the reaction N2H4* → 2 NH2* on Rh(111) precovered with 1.9 (MeCp) per nm², 1.57 nm² cell; RPBE//rev-vdW-DF2 (remark: the clean surface's cell may differ in width); coverage-induced shift of the transition-state energy from its clean-surface value, both relative to the gas phase 0.56 eV